DFT results

crystal  symmetry  system  expt.  method  remark  surface energy [J/m2]
ZnCdNBr(11-20)  R3m, #160  5.2 Å film  -  PBE  -  0.0
YZnPO  R-3m  (11-20) surface, 5.8 Å film  -  PBE  doubtful: it includes the strain energy of another functional's geometry  1.1
Zn5S2Se2Te(010)  Imm2, #44  8.0 Å film  -  r2SCAN  doubtful: it includes the strain energy of another functional's geometry  0.4
rock-salt titanium monocarbide(001)  Fm-3m, #225  8.6 Å film  TiC (Fm-3m): mean surface energy = 1.19 J/m² (face)  revPBE  doubtful: it includes the strain energy of another functional's geometry  1.5
omega-phase titanium(10-10)  -  14.5 Å film  Ti (phase not stated): mean surface energy = 1.7 J/m² (high temperature, printed temperature unit doubtful)  rev-vdW-DF2  doubtful: it includes the strain energy of another functional's geometry  2.6
trigonal Te  P3121  (0001) surface, 5.9 Å film  -  LDA  -  0.3
Mg2CaSb2(0001)  P-3m1, #164  22.4 Å film  -  PBE+D3(BJ)  doubtful: it includes the strain energy of another functional's geometry  0.7
Y3C2Br  P-3m1  (11-20) surface, 3.6 Å film  -  PET-OMat-S (machine-learned potential)  -  1.0
Ga2AsBi(11-20)  R3m, #160  6.3 Å film  -  MACE-MPA-0 (machine-learned potential)  -  0.3
ecandrewsite (zinc metatitanate)  -  (10-11) surface plane, 8.4 Å film  -  r2SCAN  doubtful: it includes the strain energy of another functional's geometry  1.3
InGaN2  R3m  (11-20) surface, 8.5 Å film  -  PBE  -  1.2
InMo3Se3(10-10)  P6_3/m, #176  15.2 Å film  -  PBEsol  doubtful  0.1